Simulation summary

At the r²SCAN level, BiHf in P2$_1$3, #198 shows a phonon-limited resistivity at 300 K along the most conductive direction (r2SCAN) of 26.01 μΩ-cm, a r2SCAN electrical resistivity anisotropy ratio (max/min) of 1.00, a Ziman resistivity ρ$_e$-ph at T = 77 K (r²SCAN) of 5.28 μΩ-cm, a temperature coefficient of the phonon-limited resistivity at 300 K in r2SCAN of 0.345 % per K, a Drude mean free time of electrons at 300 K from the r2SCAN functional of 11.9 fs and a ħω_p (r²SCAN) of 3.97 eV. At the r²SCAN level, antiperovskite InSc$_3$N shows a phonon-limited resistivity at 300 K along the most conductive direction (r2SCAN) of 21.50 μΩ-cm, a r2SCAN electrical resistivity anisotropy ratio (max/min) of 1.00, a Ziman resistivity ρ$_e$-ph at T = 77 K (r²SCAN) of 1.61 μΩ-cm, a temperature coefficient of the phonon-limited resistivity at 300 K in r2SCAN of 0.423 % per K, a Drude mean free time of electrons at 300 K from the r2SCAN functional of 25.8 fs and a ħω_p (r²SCAN) of 2.97 eV. According to r²SCAN, Hf$_2$BTe in P6$_3$/mmc, #194 has a phonon-limited resistivity at 300 K along the most conductive direction (r2SCAN) of 27.03 μΩ-cm, a r2SCAN electrical resistivity anisotropy ratio (max/min) of 1.45, a Ziman resistivity ρ$_e$-ph at T = 77 K (r²SCAN) of 4.51 μΩ-cm, a temperature coefficient of the phonon-limited resistivity at 300 K in r2SCAN of 0.398 % per K, a Drude mean free time of electrons at 300 K from the r2SCAN functional of 9.3 fs and a ħω_p (r²SCAN) of 4.18 eV. According to r²SCAN, yttrium tetraboride (YB$_4$) in P4/mbm, #127 has a phonon-limited resistivity at 300 K along the most conductive direction (r2SCAN) of 12.29 μΩ-cm, a r2SCAN electrical resistivity anisotropy ratio (max/min) of 1.91, a phonon-limited electrical resistivity at 77 K from the Ziman formula of 1.56 μΩ-cm, a temperature coefficient of the phonon-limited resistivity at 300 K in r2SCAN of 0.482 % per K, a Drude mean free time of electrons at 300 K from the r2SCAN functional of 24.0 fs and a ħω_p (r²SCAN) of 3.36 eV. At the r²SCAN level, Sc6ZrN7 in C2/m shows a phonon-limited resistivity at 300 K along the most conductive direction (r2SCAN) of 13.01 μΩ-cm, a r2SCAN electrical resistivity anisotropy ratio (max/min) of 1.19, a Ziman resistivity ρ$_e$-ph at T = 77 K (r²SCAN) of 0.38 μΩ-cm, a temperature coefficient of resistivity (TCR) due to electron-phonon scattering at 300 K of 0.543 % per K, a Drude mean free time of electrons at 300 K from the r2SCAN functional of 23.5 fs and a ħω_p (r²SCAN) of 3.89 eV. At the r²SCAN level, Zr$_5$Li$_2$N$_7$ in C2/m, #12 shows a phonon-limited resistivity at 300 K along the most conductive direction (r2SCAN) of 77.79 μΩ-cm, a r2SCAN electrical resistivity anisotropy ratio (max/min) of 2.25, a Ziman resistivity ρ$_e$-ph at T = 77 K (r²SCAN) of 12.68 μΩ-cm, a temperature coefficient of resistivity (TCR) due to electron-phonon scattering at 300 K of 0.418 % per K, a Drude mean free time of electrons at 300 K from the r2SCAN functional of 4.7 fs and a ħω_p (r²SCAN) of 3.02 eV. At the r²SCAN level, MoCoTe$_4$ in P6$_3$/mmc, #194 shows a phonon-limited resistivity at 300 K along the most conductive direction (r2SCAN) of 143.97 μΩ-cm, a r2SCAN electrical resistivity anisotropy ratio (max/min) of 9.90, a Ziman resistivity ρ$_e$-ph at T = 77 K (r²SCAN) of 43.92 μΩ-cm, a temperature coefficient of the phonon-limited resistivity at 300 K in r2SCAN of 0.345 % per K, a Drude mean free time of electrons at 300 K from the r2SCAN functional of 4.4 fs and a ħω_p (r²SCAN) of 2.33 eV. At the r²SCAN level, Sc$_3$SiSe$_2$ in Immm, #71 shows a phonon-limited resistivity at 300 K along the most conductive direction (r2SCAN) of 16.73 μΩ-cm, a r2SCAN electrical resistivity anisotropy ratio (max/min) of 1.28, a Ziman resistivity ρ$_e$-ph at T = 77 K (r²SCAN) of 2.18 μΩ-cm, a temperature coefficient of the phonon-limited resistivity at 300 K in r2SCAN of 0.385 % per K, a Drude transport lifetime τ$_{tr}$ at T = 300 K of 16.5 fs and a ħω_p (r²SCAN) of 3.93 eV. According to r²SCAN, LiPrZn2Al2 in Cmmm has a phonon-limited resistivity at 300 K along the most conductive direction (r2SCAN) of 24.88 μΩ-cm, a r2SCAN electrical resistivity anisotropy ratio (max/min) of 1.23, a Ziman resistivity ρ$_e$-ph at T = 77 K (r²SCAN) of 5.06 μΩ-cm, a temperature coefficient of the phonon-limited resistivity at 300 K in r2SCAN of 0.358 % per K, a Drude transport lifetime τ$_{tr}$ at T = 300 K of 9.9 fs and a ħω_p (r²SCAN) of 4.23 eV. According to r²SCAN, AlAg$_{11}$Ca in C2/m, #12 has a phonon-limited resistivity at 300 K along the most conductive direction (r2SCAN) of 9.11 μΩ-cm. At the r²SCAN level, Be$_{12}$Rh$_3$NbLa$_2$ in P6/mmm, #191 shows a phonon-limited resistivity at 300 K along the most conductive direction (r2SCAN) of 16.93 μΩ-cm, a r2SCAN electrical resistivity anisotropy ratio (max/min) of 2.62, a phonon-limited electrical resistivity at 77 K from the Ziman formula of 4.32 μΩ-cm, a temperature coefficient of the phonon-limited resistivity at 300 K in r2SCAN of 0.396 % per K, a Drude mean free time of electrons at 300 K from the r2SCAN functional of 11.6 fs and a ħω_p (r²SCAN) of 3.83 eV. According to r²SCAN, Zn$_2$CuSr in R-3m, #166 has a phonon-limited resistivity at 300 K along the most conductive direction (r2SCAN) of 12.67 μΩ-cm, a r2SCAN electrical resistivity anisotropy ratio (max/min) of 6.48, a Ziman resistivity ρ$_e$-ph at T = 77 K (r²SCAN) of 3.79 μΩ-cm, a temperature coefficient of the phonon-limited resistivity at 300 K in r2SCAN of 0.343 % per K, a Drude mean free time of electrons at 300 K from the r2SCAN functional of 7.6 fs and a ħω_p (r²SCAN) of 6.04 eV.